First-principles data

According to DFT-PBEsol, the Ag_Ni defect in infinite-layer LaNiO₂ (1/8 substitution) (remark: doubtful) has a substitution energy of 1.10 eV.

At the MACE-MPA-0 (machine-learned potential) level, the N_O defect (next to 2 Ta) in Nb₄O₉Sr₂Ta [No. 123] (1/18 substitution) shows a substitution energy of 2.58 eV.

At the r2SCAN+D3(BJ)-ATM level, P substituting for O (next to 1 Mg and 3 Nb) in Mg3Nb6O11 [P-3m1] (1 in 22) shows a substitution energy of 5.67 eV.

According to DFT (LDA), the Bi_Te defect in ordered In₀.₂₅Ga₀.₇₅Te₀.₂₅Se₀.₇₅ [No. 156] (1/4 substitution) (remark: doubtful: it includes the strain energy of another functional's geometry) has a substitution energy of 1.29 eV.

At the r2SCAN+rVV10+SOC level, the Sn_In defect (site 2 of 2) in In₃La₉N₂ [No. 164] (1/6 substitution) (remark: doubtful: it includes the strain energy of another functional's geometry) shows a substitution energy of -0.64 eV.

According to DFT-r2SCAN, Hf substituting for Sc in 2H-ScCuO2 [P63/mmc] (1 in 8) (remark: doubtful) has a substitution energy of 2.04 eV.

According to DFT-PBEsol, the Pd_Sn defect in fluorite-type PtSn₂ (1/16 substitution) (remark: doubtful) has a substitution energy of 0.21 eV.

At the DFT-PBEsol level, Be substituting for Si in chalcopyrite ZnSiAs2 [I-42d] (1 in 8) shows a substitution energy of 0.95 eV.